Simulation summary

transition-state theory on optB88-vdW//r²SCAN+rVV10 predicts that tricarbonyl(trimethylenemethane)ruthenium adsorbed on a full inhibitor layer of (dimethylamino)trimethylsilane (bound by SiMe3(NMe2) → SiC3H9* + C2H6N*; 1.1 per nm²), less one molecule per cell, on Ru(0001) + (2×2)-O_hcp at θ = 1/4 (A = 1.76 nm² per cell) (remark: not checked against measurements; with estimated vibrations) has an activation energy for molecular desorption from the Arrhenius equation at 250 °C of 2.38 eV, a base-10 logarithm of the rate constant for desorption of the intact molecule in s⁻¹ at 150 °C of -7.6, a base-10 logarithm of the rate constant for desorption of the intact molecule in s⁻¹ at 250 °C of -2.2 and a base-10 logarithm of the rate constant for desorption of the intact molecule in s⁻¹ at 350 °C of 1.5.

transition-state theory on r²SCAN+rVV10 predicts that the reaction [C2H6N]* + Ru(cymene)(chd) → [C2H6N]Ru(cymene)* + chd (Ru(cymene)(chd) = (1,3-cyclohexadiene)(p-cymene)ruthenium) at a full inhibitor layer of bis(dimethylamino)dimethylsilane (bound by SiMe2(NMe2)2 → SiC4H12N* + C2H6N*; 1.1 per nm²) on clean TiN(100) (1.78 nm² periodic slab, gas held at 10 Pa) (remark: not checked against measurements; a spectator ligand has slipped on or left its metal; from a constrained structure, not a true saddle; with estimated vibrations) has a log10 of the net turnover frequency in s⁻¹ at 150 °C, neglecting competing reactions of -27.2, a log10 of the net turnover frequency in s⁻¹ at 250 °C, neglecting competing reactions of -22.5 and a log10 of the net turnover frequency in s⁻¹ at 350 °C, neglecting competing reactions of -19.2.

transition-state theory on ωB97M-V//r²SCAN+rVV10 gives the reaction SiMe3(NEt2) → SiMe3* + NEt2* (with one of the surface's OH pulled off it and onto the Si, so that the unit has no bond to the surface; SiMe3(NEt2) = (diethylamino)trimethylsilane) on amorphous HfO2 surface with an OH density of 6.7 nm⁻² (1.19 nm² periodic slab, gas held at 10 Pa) (remark: r2SCAN+rVV10 missed its lab check on sticking probabilities; a product has no bond to the surface, and might desorb; one patch of a glass that a learned potential made; the product can fall back, so it assumes a further step that takes 1 s; with estimated vibrations) a log10 of the net turnover frequency in s⁻¹ at 150 °C, neglecting competing reactions of -11.8, a log10 of the net turnover frequency in s⁻¹ at 250 °C, neglecting competing reactions of -12.8, a log10 of the net turnover frequency in s⁻¹ at 350 °C, neglecting competing reactions of -13.5 and a log10 of the net turnover frequency in s⁻¹ at 450 °C, neglecting competing reactions of -14.0.

transition-state theory on optB88-vdW//r²SCAN+rVV10 predicts that the reaction [C4H9S]* + Ta(NtBu)(NMe2)3 → NMe2* + [C4H9S]Ta(NtBu)(NMe2)2 (Ta(NtBu)(NMe2)3 = (tert-butylimido)tris(dimethylamido)tantalum) at a full inhibitor layer of butanethiol (bound by BuSH → C4H9S* + ½ H2; 6.1 per nm²) on bare W(110) (1.48 nm² cell, gas at 10 Pa) (remark: not checked against measurements; an inhibitor lifts off the surface, over an unknown barrier; from a constrained structure, not a true saddle; with estimated vibrations) has a log10 of the rate constant from the adsorbed state in s⁻¹ at 250 °C of -78.9.

transition-state theory on r²SCAN+rVV10 predicts that the reaction [C6H13S]* + Ru(tmm)(CO)3 → [C6H13S]Ru(tmm)(CO)2* + CO (Ru(tmm)(CO)3 = tricarbonyl(trimethylenemethane)ruthenium) at a full inhibitor layer of hexanethiol (bound by HexSH → C6H13S* + ½ H2; 6.1 per nm²), less one molecule per cell, on clean Cu(111) (1.48 nm² periodic slab, gas held at 10 Pa) (remark: not checked against measurements; a structure isn't fully relaxed; from a constrained structure, not a true saddle; with estimated vibrations) has a log₁₀ of the Arrhenius prefactor for the surface reaction starting from the adsorbed state, in s⁻¹, at 250 °C of 12.6, a log10 of the rate constant from the adsorbed state in s⁻¹ at 250 °C of -19.1 and a lg of the reactive collision probability at the surface at 250 °C of -32.3.

transition-state theory on optB88-vdW//r²SCAN+rVV10 predicts that the reaction O-H* + RuCpEt(CO)2 → O-Ru(C5H5)(CO)2* + C2H6 (RuCpEt(CO)2 = dicarbonyl(cyclopentadienyl)(ethyl)ruthenium) at a full inhibitor layer of acetic acid (bound by AcOH + OH* → C2H3O2* + H2O; 3.4 per nm²) on amorphous SiO2 surface with an OH density of 4.1 nm⁻² (1.45 nm² periodic slab, gas held at 10 Pa) (remark: not checked against measurements; a higher saddle may lie on the way; a spectator ligand has slipped on or left its metal; an unconfirmed saddle; one patch of a glass that a learned potential made; the slab has a lower form; with estimated vibrations) has a log10 of the rate constant from the adsorbed state in s⁻¹ at 250 °C of -17.0.

r²SCAN+rVV10 gives the reaction CoCp2 → Co(C5H5)* + C5H5* (CoCp2 = bis(cyclopentadienyl)cobalt) on clean Mo(110) (A = 1.12 nm² per cell) (remark: not checked against measurements) a ΔE_r for forming the adsorbed products from the non-interacting reactants of -5.03 eV.

transition-state theory on rev-vdW-DF2//r²SCAN+rVV10 predicts that the reaction N-H* + Ru(acac)2(CO)2 → N-Ru(acac)(CO)2* + Hacac (Ru(acac)2(CO)2 = bis(acetylacetonato)dicarbonylruthenium) on amorphous Si3N4 with surface densities of 4.3 NH2 and 4.3 NH per nm² (2.33 nm² periodic slab, gas held at 10 Pa) (remark: not checked against measurements; its edge-sharing tetrahedra may be unusually reactive; one patch of a glass that a learned potential made; the slab has a lower form) has an Arrhenius activation energy for desorption of the gaseous product at 250 °C of 0.81 eV and a log10 of the rate coefficient for desorption of the gaseous product in s⁻¹ at 250 °C of 12.1.

rev-vdW-DF2//r²SCAN+rVV10 predicts that the reaction O-H* + MoCl5 → O-MoCl4* + HCl at a full inhibitor layer of octylphosphonic acid (bound by OctPO3H2 → OctPO3H2*; 4.5 per nm²) on amorphous Al2O3 surface with an OH density of 7.2 nm⁻² (A = 1.11 nm² per cell) (remark: not checked against measurements; from a constrained structure, not a true saddle; one patch of a glass that a learned potential made; the reference layer relaxed to a lower form; the slab has a lower form) has an energy of the transition state with respect to the separated reactants of 4.82 eV, a transition-state energy relative to the adsorbed state of 5.30 eV and a ΔE_TS, inhibited minus uninhibited surface, each at its best site of 5.83 eV.